Relaxed structures from a DFT study of octafluorocyclobutane adsorbed on Ge(100)-(2×1), with one H on each dimer atom

They can include metastable forms and reference structures, such as a clean host or a free molecule. Learned potentials proposed many of the starting structures, and made any amorphous part.

A slab (C4F8Ge56H24), relaxed in r2SCAN+rVV10 with the first 32 atoms held:
92
Lattice="11.3135 0 0 0 11.3135 0 0 0 32" pbc="T T F"
H 3.677 0.849 5.007
H 9.331 0.846 5
H 4.808 1.98 5.007
H 10.467 1.982 5
H 0.846 3.674 5
H 6.505 3.677 5.007
H 1.982 4.811 5
H 7.637 4.808 5.007
H 3.674 6.503 5
H 9.334 6.505 5.007
H 4.811 7.639 5
H 10.465 7.637 5.007
H 0.849 9.334 5.007
H 6.503 9.331 5
H 1.98 10.465 5.007
H 7.639 10.467 5
Ge 2.828 0 5.937
Ge 8.485 0 5.937
Ge 0 2.828 5.937
Ge 5.657 2.828 5.937
Ge 2.828 5.657 5.937
Ge 8.485 5.657 5.937
Ge 0 8.485 5.937
Ge 5.657 8.485 5.937
Ge 1.414 1.414 7.352
Ge 7.071 1.414 7.352
Ge 4.243 4.243 7.352
Ge 9.899 4.243 7.352
Ge 1.414 7.071 7.352
Ge 7.071 7.071 7.352
Ge 4.243 9.899 7.352
Ge 9.899 9.899 7.352
Ge 11.29 0.021 8.757
Ge 8.507 2.805 8.756
Ge 2.807 2.85 8.758
Ge 0.022 5.636 8.758
Ge 5.635 5.68 8.757
Ge 2.851 8.463 8.757
Ge 8.463 8.507 8.76
Ge 5.679 11.292 8.759
Ge 4.243 1.415 10.086
Ge 7.071 4.241 10.08
Ge 9.9 7.072 10.086
Ge 1.413 9.899 10.081
Ge 9.894 1.409 10.252
Ge 1.414 4.243 10.253
Ge 4.246 7.075 10.252
Ge 7.071 9.9 10.257
Ge 5.659 2.83 11.446
Ge 8.483 5.654 11.442
Ge 0.001 8.488 11.447
Ge 2.827 11.311 11.444
Ge 11.308 2.824 11.704
Ge 2.833 5.662 11.707
Ge 5.658 8.487 11.719
Ge 8.483 11.311 11.723
Ge 1.487 1.33 12.993
Ge 6.987 1.501 13.011
Ge 4.327 4.17 12.996
Ge 9.815 4.317 12.993
Ge 7.155 6.985 13.003
Ge 1.339 7.155 12.997
Ge 9.983 9.814 13.012
Ge 4.156 9.982 13.007
Ge 5.1 0.555 14.246
Ge 3.34 2.315 14.243
Ge 10.797 6.171 14.245
Ge 9.036 7.928 14.248
Ge 7.955 3.363 14.267
Ge 6.188 5.127 14.266
Ge 2.296 9.017 14.268
Ge 0.531 10.785 14.268
H 5.422 0.221 15.709
H 2.97 2.684 15.69
H 8.341 2.989 15.709
H 5.81 5.508 15.708
H 11.168 5.798 15.69
H 8.688 8.251 15.704
H 2.676 8.638 15.71
H 0.159 11.173 15.709
F 8.145 10.955 15.989
F 6.292 9.079 16.522
C 7.702 10.949 17.252
F 7.348 0.87 17.619
C 6.606 9.858 17.561
F 9.78 9.746 17.702
F 5.497 10.35 18.118
F 7.923 7.926 18.282
C 8.681 10.252 18.269
C 7.579 9.177 18.596
F 9.015 11.019 19.309
F 7.139 9.231 19.855

A slab (C4F8Ge56H24), relaxed in r2SCAN+rVV10 with the first 32 atoms held:
92
Lattice="11.3135 0 0 0 11.3135 0 0 0 32" pbc="T T F"
H 3.677 0.849 5.007
H 9.331 0.846 5
H 4.808 1.98 5.007
H 10.467 1.982 5
H 0.846 3.674 5
H 6.505 3.677 5.007
H 1.982 4.811 5
H 7.637 4.808 5.007
H 3.674 6.503 5
H 9.334 6.505 5.007
H 4.811 7.639 5
H 10.465 7.637 5.007
H 0.849 9.334 5.007
H 6.503 9.331 5
H 1.98 10.465 5.007
H 7.639 10.467 5
Ge 2.828 0 5.937
Ge 8.485 0 5.937
Ge 0 2.828 5.937
Ge 5.657 2.828 5.937
Ge 2.828 5.657 5.937
Ge 8.485 5.657 5.937
Ge 0 8.485 5.937
Ge 5.657 8.485 5.937
Ge 1.414 1.414 7.352
Ge 7.071 1.414 7.352
Ge 4.243 4.243 7.352
Ge 9.899 4.243 7.352
Ge 1.414 7.071 7.352
Ge 7.071 7.071 7.352
Ge 4.243 9.899 7.352
Ge 9.899 9.899 7.352
Ge 11.291 0.023 8.759
Ge 8.508 2.807 8.759
Ge 2.805 2.85 8.757
Ge 0.021 5.633 8.757
Ge 5.636 5.679 8.759
Ge 2.85 8.464 8.758
Ge 8.463 8.508 8.757
Ge 5.679 11.292 8.757
Ge 4.242 1.414 10.082
Ge 7.072 4.243 10.086
Ge 9.899 7.071 10.081
Ge 1.415 9.901 10.086
Ge 9.9 1.416 10.257
Ge 1.409 4.238 10.253
Ge 4.243 7.072 10.253
Ge 7.074 9.904 10.252
Ge 2.829 0.004 11.448
Ge 5.656 2.827 11.443
Ge 8.488 5.659 11.446
Ge 11.312 8.484 11.442
Ge 8.487 0.002 11.719
Ge 11.312 2.826 11.723
Ge 2.824 5.653 11.704
Ge 5.661 8.491 11.707
Ge 1.498 1.33 13.014
Ge 6.986 1.498 13.007
Ge 4.317 4.16 12.992
Ge 9.817 4.33 13.011
Ge 7.155 6.998 12.997
Ge 1.331 7.147 12.993
Ge 9.985 9.815 13.004
Ge 4.168 9.985 12.998
Ge 7.931 3.383 14.248
Ge 6.17 5.143 14.245
Ge 2.312 9.001 14.246
Ge 5.124 0.533 14.268
Ge 3.361 2.302 14.266
Ge 10.785 6.193 14.266
Ge 9.017 7.956 14.265
Ge 0.55 10.759 14.252
H 5.504 0.155 15.71
H 2.993 2.695 15.706
H 8.255 3.046 15.71
H 5.798 5.512 15.691
H 11.173 5.823 15.707
H 8.639 8.336 15.707
H 2.683 8.626 15.691
H 0.2 11.084 15.708
F 11.006 2.518 15.962
F 9.183 0.652 16.624
C 10.608 2.551 17.239
C 9.525 1.471 17.624
F 10.263 3.795 17.58
F 1.382 1.353 17.653
C 0.31 1.888 18.244
F 8.431 1.982 18.193
F 10.863 10.881 18.382
C 10.531 0.832 18.653
F 0.689 2.692 19.239
F 10.133 0.941 19.923

A slab (C4F8Ge56H24), relaxed in r2SCAN+rVV10 with the first 32 atoms held:
92
Lattice="11.3135 0 0 0 11.3135 0 0 0 32" pbc="T T F"
H 3.677 0.849 5.007
H 9.331 0.846 5
H 4.808 1.98 5.007
H 10.467 1.982 5
H 0.846 3.674 5
H 6.505 3.677 5.007
H 1.982 4.811 5
H 7.637 4.808 5.007
H 3.674 6.503 5
H 9.334 6.505 5.007
H 4.811 7.639 5
H 10.465 7.637 5.007
H 0.849 9.334 5.007
H 6.503 9.331 5
H 1.98 10.465 5.007
H 7.639 10.467 5
Ge 2.828 0 5.937
Ge 8.485 0 5.937
Ge 0 2.828 5.937
Ge 5.657 2.828 5.937
Ge 2.828 5.657 5.937
Ge 8.485 5.657 5.937
Ge 0 8.485 5.937
Ge 5.657 8.485 5.937
Ge 1.414 1.414 7.352
Ge 7.071 1.414 7.352
Ge 4.243 4.243 7.352
Ge 9.899 4.243 7.352
Ge 1.414 7.071 7.352
Ge 7.071 7.071 7.352
Ge 4.243 9.899 7.352
Ge 9.899 9.899 7.352
Ge 11.291 0.021 8.758
Ge 8.506 2.807 8.758
Ge 2.807 2.853 8.757
Ge 0.024 5.636 8.757
Ge 5.634 5.679 8.759
Ge 2.851 8.462 8.759
Ge 8.463 8.507 8.757
Ge 5.678 11.291 8.757
Ge 4.243 1.416 10.081
Ge 7.069 4.242 10.085
Ge 9.902 7.072 10.081
Ge 1.414 9.897 10.085
Ge 9.898 1.413 10.252
Ge 1.421 4.249 10.253
Ge 4.242 7.07 10.258
Ge 7.066 9.895 10.251
Ge 2.83 0.001 11.44
Ge 5.653 2.829 11.449
Ge 8.486 5.658 11.44
Ge 0.001 8.482 11.449
Ge 0.005 2.833 11.7
Ge 2.832 5.66 11.727
Ge 5.654 8.483 11.719
Ge 8.479 11.308 11.706
Ge 1.497 1.341 12.987
Ge 6.986 1.487 12.997
Ge 4.327 4.158 13.019
Ge 9.826 4.325 12.987
Ge 7.158 6.986 13.004
Ge 1.33 7.156 13.019
Ge 9.973 9.815 12.997
Ge 4.157 9.986 13.004
Ge 7.977 3.34 14.242
Ge 0.511 10.806 14.242
Ge 5.123 0.533 14.266
Ge 3.352 2.294 14.266
Ge 6.221 5.101 14.251
Ge 10.779 6.18 14.266
Ge 9.018 7.951 14.266
Ge 2.273 9.049 14.252
H 5.501 0.152 15.708
H 2.95 2.656 15.704
H 8.351 2.971 15.688
H 5.917 5.45 15.715
H 11.142 5.778 15.704
H 8.637 8.329 15.708
H 2.621 8.745 15.715
H 0.142 11.18 15.688
F 3.133 5.96 15.93
F 4.582 7.41 16.728
C 3.667 6.494 17.041
F 4.275 4.159 17.57
F 1.331 7.1 17.572
C 4.123 5.388 18.059
C 2.561 6.949 18.06
F 1.883 4.707 18.634
F 5.22 5.757 18.733
F 2.931 8.045 18.735
C 2.813 5.638 18.887
F 2.968 5.792 20.2

A slab (C4F8Ge56H24), relaxed in r2SCAN+rVV10 with the first 32 atoms held:
92
Lattice="11.3135 0 0 0 11.3135 0 0 0 32" pbc="T T F"
H 3.677 0.849 5.007
H 9.331 0.846 5
H 4.808 1.98 5.007
H 10.467 1.982 5
H 0.846 3.674 5
H 6.505 3.677 5.007
H 1.982 4.811 5
H 7.637 4.808 5.007
H 3.674 6.503 5
H 9.334 6.505 5.007
H 4.811 7.639 5
H 10.465 7.637 5.007
H 0.849 9.334 5.007
H 6.503 9.331 5
H 1.98 10.465 5.007
H 7.639 10.467 5
Ge 2.828 0 5.937
Ge 8.485 0 5.937
Ge 0 2.828 5.937
Ge 5.657 2.828 5.937
Ge 2.828 5.657 5.937
Ge 8.485 5.657 5.937
Ge 0 8.485 5.937
Ge 5.657 8.485 5.937
Ge 1.414 1.414 7.352
Ge 7.071 1.414 7.352
Ge 4.243 4.243 7.352
Ge 9.899 4.243 7.352
Ge 1.414 7.071 7.352
Ge 7.071 7.071 7.352
Ge 4.243 9.899 7.352
Ge 9.899 9.899 7.352
Ge 11.291 0.021 8.758
Ge 8.507 2.806 8.758
Ge 2.806 2.853 8.756
Ge 0.023 5.636 8.757
Ge 5.634 5.679 8.759
Ge 2.851 8.462 8.758
Ge 8.463 8.507 8.758
Ge 5.679 11.291 8.757
Ge 4.243 1.416 10.078
Ge 7.07 4.242 10.083
Ge 9.901 7.072 10.083
Ge 1.413 9.897 10.084
Ge 9.899 1.413 10.252
Ge 1.417 4.247 10.253
Ge 4.242 7.07 10.257
Ge 7.069 9.896 10.252
Ge 2.829 0.002 11.437
Ge 5.655 2.827 11.444
Ge 8.485 5.658 11.442
Ge 0.001 8.482 11.45
Ge 0.002 2.831 11.704
Ge 2.829 5.659 11.722
Ge 5.655 8.484 11.716
Ge 8.482 11.309 11.709
Ge 1.497 1.336 12.99
Ge 6.987 1.491 12.997
Ge 4.325 4.156 13.008
Ge 9.821 4.325 12.991
Ge 7.156 6.988 13.005
Ge 1.333 7.156 13.017
Ge 9.976 9.815 13
Ge 4.157 9.987 12.997
Ge 7.967 3.348 14.248
Ge 6.206 5.108 14.249
Ge 0.521 10.797 14.248
Ge 5.124 0.53 14.261
Ge 3.356 2.292 14.26
Ge 10.78 6.182 14.264
Ge 9.017 7.952 14.267
Ge 2.286 9.041 14.254
H 5.5 0.149 15.703
H 2.965 2.657 15.701
H 8.342 2.976 15.693
H 5.868 5.457 15.706
H 11.142 5.782 15.704
H 8.637 8.328 15.709
H 2.656 8.726 15.707
H 0.15 11.176 15.692
F 3.085 5.904 15.931
F 4.806 7.77 16.836
C 3.374 5.837 17.234
F 1.406 7.236 17.521
F 3.646 4.575 17.582
C 4.468 6.849 17.747
C 2.314 6.508 18.184
F 5.562 6.284 18.256
C 3.451 7.39 18.819
F 3.235 8.705 18.78
F 1.705 5.674 19.027
F 3.764 7.008 20.062
